Computed values

* KSrCuBr4 (P21/m): r2SCAN+rVV10 shifted to the HSE06 gap zero-frequency electronic refractive index 1.80, optical dielectric constant 3.26, index of refraction n for 589 nm light 1.84, double refraction at long wavelengths 0.035, birefringence (λ = 589 nm) 0.038, Abbe number 33
* SrRh2Sn (P6_3/mmc, #194): DFT-r2SCAN electric field gradient Vzz at Sn 17.7 ×10²¹ V/m², tin electric field gradient (EFG) asymmetry parameter 0.00
* C14H19BrO4 (P2_1, #4): r2SCAN+rVV10 electron effective mass me* along the b direction 2.6 m_0, electron effective mass along a 8.3 m_0
* NaYTe4O10 (P4_2/nbc, #133): DFT-r2SCAN Y 4d orbital occupancy per atom 1.1, centre of gravity of the occupied Y 4d states with respect to the top of the valence band -2.90 eV, Te 5s orbital occupancy per atom 1.3, centre of gravity of the occupied Te 5s states with respect to the top of the valence band -7.80 eV, Te 5p orbital occupancy per atom 1.9, centre of gravity of the occupied Te 5p states with respect to the top of the valence band -3.84 eV
* SrMgRhGe2 (I-4m2): DFT-r2SCAN cell volume per atom 20.3 Å^3/atom
* YPt5Sb (P4/mmm, #123): DFT-r2SCAN interband ε2 averaged over 800–2500 nm 32
* Hf6RuSb2 (P-62m, #189): DFT-r2SCAN unscreened Drude ħω_p 3.24 eV, lowest of the three principal unscreened plasma energies 1.78 eV, lowest volume plasmon energy Ep 18.36 eV, solar absorptance of an opaque sample 44 %, daylight transmittance of a 10 nm film 23 %, bandwidth of hyperbolic dispersion 0.00 eV
* BaPdSi4 (C2/m): DFT-r2SCAN lightness in the CIE L*a*b* color space 77, CIELAB a* 0.00, CIE b* 0.00, chroma C* 0.00
* MnIr4Ga3 (I4/mmm): DFT-r2SCAN logarithmic volume derivative of the magnetic moment 0.33, bulk modulus 241 GPa
* Nd2MoO4(SeO3)2 (P-1, #2): DFT-HSE06 (remark: 4f levels left out) calculated E_gap 4.52 eV
* K2PtCl6 (I4/m, #87): r2SCAN+rVV10 electron band mass 0.69 m_0
* Na2ZnB2O5 (C2/c): DFT-r2SCAN hole effective mass along the b axis 1.7 m_0, hole band mass in a direction inclined at 24° to [100] 7.1 m_0, mh* at 3° from [101] 14 m_0